Computed values

At the r²SCAN level, the (110) facet of monoclinic In8Hf2O15 (No. 15) shows a work function φ of 4.79 eV. At the r²SCAN level, the (103) facet of low-temperature LaIr2Si2 shows a work function φ of 3.83 eV. At the GGA-PBEsol level, the (211) facet of cubic TiNbRu2 (No. 225) shows a work function φ of 3.96 eV. At the r²SCAN level, the (111) surface of MgTiB4 (Pmmm) shows a work function φ of 4.08 eV. At the r²SCAN level, the (001) facet of triclinic CoOs2As4P2 (No. 2) (non-spin-polarized) shows a work function φ of 5.00 eV. At the r2SCAN+rVV10 level, the (001) facet of monoclinic AlHf3S6 (No. 12) shows a work function φ of 4.56 eV. At the r2SCAN+rVV10 level, the (11-1) facet of monoclinic Cs6SBr (No. 12) shows a work function φ of 1.87 eV. At the r²SCAN level, the (100) surface of beta1-NiZn (P4/mmm) (no spin) shows a work function φ of 3.98 eV. According to r²SCAN, the (331) facet of cubic LiNiAl2 (No. 225) (non-spin-polarized) has a work function φ of 3.62 eV. According to r²SCAN, the (331) surface of VW3 (Fm-3m) has a work function φ of 4.46 eV. At the r²SCAN level, the (0001) surface of Sc6Sb2TeI6 (P-3m1) shows a work function φ of 3.80 eV. According to GGA-PBEsol, the (130) facet of orthorhombic ScMo2C2H (No. 71) has a work function φ of 3.67 eV.